NaCa2AgBr6 (R3, #146), Mg_Ca defect (site 1 of 2), 1/6 substitution; HSE06; theoretical largest eigenvalue gap in the neighborhood of the Fermi level: 4.509 eV; theoretical energy separation between the highest filled and lowest empty states: 4.509 eV
Ba2YS3 (P-3m1); HSE06; N(E) within ~0.2 eV of EF: 0.274 states/eV per atom
Pt2AgS4 (P2/m, #10), As_S defect (next to 2 Ag and 2 Pt), 1/16 substitution; PBEsol+SOC (remark: doubtful: the moment doesn't fit the electron count, so bands are partly filled on this k-mesh); net magnetic moment of the simulation cell (spin only): 0.768 Bohr magnetons; highest spin moment of any atom: 0.179 Bohr magnetons; maximum on-site orbital magnetic moment (absolute value): 0.010 Bohr magnetons
LaAuO (R-3m, #166), (11-20)-oriented surface, thickness t = 8.1 Å; PBEsol; E_surf: 0.7 J m-2
Nb2Mo3 (P4/mmm), neutral H interstitial, 40-atom cell; r2SCAN; N(E) within ~0.4 eV of EF: 0.551 states/eV per atom
rock-salt HfN (Fm-3m), Mg substituting for Hf, 1 in 27; vdW-DF-C09; N(E) within ~0.4 eV of EF: 0.260 states/eV per atom
MgNbOsGa (F-43m), (110) surface, 15.5 Å film; HISS+SOC; theoretical band gap: 0.0 eV
YCu3Ga2 (P6/mmm), Sn substituting for Ga, 1 in 12; r2SCAN; lattice parameter a: 5.282 Å; length of lattice vector c: 3.945 Å; average of the 6 shortest interatomic distances from the doping site: 2.573 Å; lattice volume change on a per-atom basis: 1.604 %
HgGeSe (P3m1), Zn substituting for Hg, 1 in 9; HSE06 (remark: doubtful: it includes the strain energy of another functional's geometry); substitution energy: 0.0 eV
PbN3Cl (P2_1/m, #11), neutral V_N defect (site 1 of 3), pure-element reservoirs, 40-atom supercell; r2SCAN+rVV10; formation energy: 0.3 eV
MnFeB3 (Cmcm); HSE06; theoretical band gap: 0.0 eV
In3AlP3As (Cm); r2SCAN; lattice parameter a: 28.06 Å; b-axis length: 4.124 Å; length of lattice vector c: 7.140 Å
Nb6VPd (I4/mmm), (100) surface, 6.9 Å film; r2SCAN; average nearest-neighbor distance ⟨dNN⟩: 2.717 Å; distance between the top and bottom atomic planes of the slab: 4.603 Å; smallest interatomic separation: 2.677 Å
Ag5Sn (C2/m, #12); mBEEF; N(E) within ~0.2 eV of EF: 0.238 states/eV per atom
RhPd5 (P4/mmm), (110) surface, 7.7 Å film; HSE06; theoretical band gap: 0.0 eV
Ag4CuIn (P3m1, #156), (11-20)-oriented surface, thickness t = 7.3 Å; HSE06; N(E) within ~0.2 eV of EF: 0.301 states/eV per atom